| Crystal | Space group | System | Functional | Remark | Result |
|---|---|---|---|---|---|
| Ti2MoAu(110) slab | Fm-3m, No. 225 | 8.9 Å thick film | HISS | - | calculated band gap 0.00 eV |
| HfSn2GeO8 | Cmmm, No. 65 | - | HSE06 | - | volume 11.5 Å³ per atom |
| CuAlF6 | R-3 | - | SevenNet-l3i5 (machine-learned potential) | - | formation energy -2.43 eV per atom |
| VRhNiZn(110) slab | P4mm, No. 99 | 3.8 Å thick film | r2SCAN | - | mean distance to the nearest neighbour 2.393 Å; distance between the film's outermost nuclei 2.003 Å; shortest distance between two atoms 2.357 Å |
| Sr3Bi2 | R-3c, No. 167 | neutral xenon at an interstitial site, supercell of 30 atoms | HSE06 | - | calculated widest gap near the Fermi level 0.735 eV; calculated gap between filled and empty levels 0.735 eV |
| CaNbIr2Al | I-4m2 | (100) surface, 8.3 Å film | PBEsol | - | density of states within about 0.2 eV of the Fermi level 0.784 states/eV per atom |
| Ti2Mo5(0001) slab | R-3m, No. 166 | 19.1 Å thick film | rMS-RPBEl | doubtful: it includes the strain energy of another functional's geometry | surface energy 3.34 J/m² |
| Sb6S4Se2Te3 | Cm | sheet, 2 layers | HSE12s | - | calculated smallest direct gap 0.682 eV; hole mass (harmonic mean over directions) 0.547 m_e |